First-principles data

substitutional N at the O site in amorphous InGaZnO$_4$, at an O site originally bonded to Ga at 1.83 Å, Zn at 1.93 Å, Zn at 1.96 Å | HSE06 (relaxed in HSE06) (remark: a learned potential made the glass; not checked against measurements, and a related check on crystals missed; the RPA puts such levels lower in energy; one site in one model; includes a lasting rearrangement of the glass) | transition level ε(-/+) measured down from the CBM 1.08 eV